| crystal | symmetry | functional | direct optical absorption onset E_onset at 1 μm⁻¹ [eV] | calculated offset of the absorption onset above the band gap [eV] | direct optical absorption onset E_onset at 10 μm⁻¹ [eV] | α_dir(589 nm) [per μm] | ideal solar conversion efficiency of a 0.5 micron thick PV cell without phonon-assisted absorption [%] |
|---|---|---|---|---|---|---|---|
| AlAsS4 | I222 | r2SCAN+rVV10 shifted to the HSE06 gap | 3.40 | 0.54 | 3.97 | 0.00 | 1.8 |
| C9H23N3Si | P-1 | r2SCAN+rVV10 shifted to the HSE06 gap | 5.54 | 0.20 | 6.68 | 0.00 | 0.0 |
| Rb2KCaBr5 | Immm | r2SCAN+rVV10 shifted to the HSE06 gap | 5.10 | 0.25 | 6.18 | 0.00 | 0.0 |
| inverse weberite ZnFeF5·2H2O | - | r2SCAN+U shifted to the HSE06 gap | 4.87 | 0.14 | 5.48 | 0.00 | 0.0 |